SnAg2TeS2 (No. 44), point defect Sb(Sn) by r2SCAN+rVV10 with HSE06 band edges => no. of unpaired e⁻ (charge +1) 0.00, no. of unpaired e⁻ (charge 0) 1, no. of unpaired e⁻ (charge -1) 0.00
PrOBr (No. 129), point defect V(O) by r2SCAN+rVV10 with HSE06 band edges (remark: further charges may be stable) => emission linewidth at room temperature for electron capture by the +2 charge state 0.49 eV
wurtzite-stannite SnZnCu2S4, point defect V(Cu) by HSE06 hybrid DFT => (0/-1) CTL above the VBM 0.07 eV, (0/-1) CTL below the CBM 1.15 eV
monoclinic ZrO2 (No. 14), point defect Zn(Zr), at the allowed chemical potentials that minimize its formation energy by r2SCAN with HSE06 band edges (remark: further charges may be stable) => formation energy (charge 0, Fermi level at VBM) 3.70 eV, formation energy (charge -2, Fermi level at VBM) 6.24 eV
(111) PrAsSe surface (No. 129), Pr termination above Se by r2SCAN meta-GGA => workfunction 4.08 eV
(11-1) LaAsO3 surface (No. 11), O termination above AsO by r2SCAN meta-GGA => direction-averaged surface stress (tensile positive) 1.3 N/m
ZrHf7O16 (No. 2), point defect Fe(Hf), Wyckoff 2i, at 0.33 0.59 0.47 in direct coordinates by r2SCAN with HSE06 band edges (remark: further charges may be stable) => PL FWHM (300 K, hole capture, initial charge -2) 0.60 eV
stannite Cu2HgGeS4 (I-42m), interstitial H by HSE06 hybrid DFT => (+1/0) CTL above the VBM 1.08 eV, (+1/0) CTL below the CBM 0.00 eV
La4IrSe2S (P2/m), (10-1) surface, ending in La2SeS over La2IrSe by r2SCAN+rVV10 => workfunction 2.32 eV
rock-salt SrTe (No. 225), point defect V(Sr) by r2SCAN+rVV10 with HSE06 band edges => no. of unpaired e⁻ (charge -1) 1, no. of unpaired e⁻ (charge -2) 0.00
(101) ScNH3Br3 surface (No. 2), H termination above H and Br by r2SCAN+rVV10 => computed Eg(surface) 3.35 eV
polar orthorhombic HfO2 (No. 29), Sr(Hf)–Zr(Hf) by HSE06 hybrid DFT => net spin magnetic moment ms at defect charge 0 0 μB, net spin magnetic moment ms at defect charge -2 0 μB